First-principles data

| formula | space group | case | theory | remark | result | experiment |
|---|---|---|---|---|---|---|
| 2H-GaAs | - | (11-20) face, 8.1 Å thick film | PBE+D3(BJ) | - | ionization energy 5.18 eV | GaAs (F-43m): ionisation energy = 5.5 eV (sum of gap and electron affinity) |
| AgReO4 | I4_1/a | (001) face, 5.7 Å thick film | DFT (r2SCAN) | - | average nearest-neighbor distance 1.861 Å; slab thickness between the outermost nuclei 4.947 Å; shortest interatomic contact 1.731 Å | - |
| Sb3GaS4Te2 | Cm | - | rev-vdW-DF2 | - | heat of formation -0.31 eV atom⁻¹ | - |
| Sc3YGaN5 | Cmcm | - | vdW-DF-C09 | doubtful: it includes the strain energy of another functional's geometry | heat of formation -1.94 eV atom⁻¹ | - |
| HfS2 | - | two-dimensional structure | HSE06@PBE | - | ionization energy 6.80 eV | - |
| orthorhombic perovskite NaSbO3 | - | (100) face, 8.2 Å thick film | HSE06@PBE | - | ionization energy 7.52 eV | - |
| Ti3VC2N2 | C2/m | - | DFT-PBE | - | mean atomic volume 9.6 Å^3/atom | - |
| KLaFeTaO6 | P4mm | neutral oxygen vacancy defect (Vac(O)) (site 4 of 4), 30-atom cell, chemical potentials of the pure elements | DFT-PBEsol | not the ground state | defect formation energy 3.48 eV | - |
| pyrite-type ZnSe2 | Pa-3 | (110) face, 8.8 Å thick film | DFT-PBEsol | - | electron affinity χ 4.31 eV | - |
| CoCu | P2/m | (001) surface, 18.2 Å film | DFT-PBEsol | - | electronic density of states near the Fermi level (within about 0.2 eV) 0.888 states/eV per atom; DOS spin polarization near E_F -62.79 %; max. atomic spin moment m_s 1.673 μ_B | - |
| Sn4PbGeTe6 | C2/m | - | DFT (r2SCAN) | doubtful | electron effective mass m* 0.12 m_e | - |
| TaN | - | (11-20) film, about 7 Å thick, with Nb for the outermost Ta | DFT-PBEsol | - | average nearest-neighbor distance 2.137 Å; thickness excluding van der Waals radii 5.686 Å; shortest interatomic distance between a substituted site and the remainder of the film 2.055 Å | - |
| InGa2P3 | Imm2 | (100) face, 7.9 Å thick film | DFT-PBEsol | - | average nearest-neighbor distance 2.366 Å; slab thickness between the outermost nuclei 6.476 Å; shortest interatomic contact 2.320 Å | - |
| TiCoCuAl | P4mm | (110) face, 7.9 Å thick film | DFT-PBEsol | - | surface formation energy 1.87 J/m^2 | - |
| ordered Mg0.25Cd0.25Zn0.5O | P3m1 | - | SevenNet-l3i5+D3(BJ) (machine-learned potential) | - | elastic stiffness coefficient c44 25.89 GPa | - |
| HfSiC2 | R3m | neutral C interstitial, under +2.25% of biaxial strain in the (0001) plane (on the ordered crystal's own axes), 28-atom cell, from the pure elements | DFT-PBE | - | defect formation energy 1.48 eV | - |
| ZnTiO3 | Pna2_1 | (010) face, 5.1 Å thick film | DFT (r2SCAN) | - | surface formation energy 1.22 J/m^2 | - |
| CoNiSi4 | P4/mmm | neutral nickel antisite on the silicon site (Ni(Si)), 24-atom host supercell | DFT-PBEsol | - | electronic density of states near the Fermi level (within about 0.4 eV) 0.362 states/eV per atom | - |
| In3PSb2 | P3m1 | sulfur substitutional on antimony (S(Sb)) (site 1 of 2), substitution level 1/8 | DFT (r2SCAN) | - | electronic density of states near the Fermi level (within about 0.4 eV) 0.120 states/eV per atom | - |
| SnSi | Pmma | - | DFT-PBE | - | a 4.287 Å; b-axis length 4.203 Å; cell length c 12.23 Å; density ρ 4.425 g cm⁻³; average nearest-neighbor distance 2.575 Å; d_min (non-H atoms only) 2.450 Å | - |
| InAlS3 | P6_3/mmc | (10-10) face, 13.5 Å thick film | DFT (LDA) | - | calculated direct band gap 0.764 eV | - |
| 4H-Ge | P63/mmc | - | DFT-PBEsol | - | calculated HOMO-LUMO energy gap ΔE_HL 0.044 eV | - |
| ordered GaTe0.25Se0.75 | P3m1 | bromine substitutional on selenium (Br(Se)) (site 2 of 3), substitution level 1/12 | DFT (LDA) | doubtful: it includes the strain energy of another functional's geometry | substitutional energy 0.44 eV | - |
| InNbC2 | P6_3mc | - | DFT-PBEsol | - | a 3.530 Å; cell length c 11.27 Å | - |